Calculated properties

Crystal	Case	Theory	Remark	Isotropic hyperfine coupling A_iso of the ⁷³Ge nucleus [MHz]	Anisotropic ⁷³Ge hyperfine coupling constant b (A∥ = a + 2b) [MHz]
germanium-I	vacancy–hydrogen complex (Va_Ge–H_i), at the measured lattice, charge -2, spin 1/2, about Cs symmetry, nucleus: Ge with 3 Ge at 2.47 to 2.54 Å and 1 H at 2.64 Å, with the most spin, mean of 2 alike	HSE06	probably depends on the cell's size; sensitive to the k-mesh; the isotropic part lacks core polarization	-173	-6.93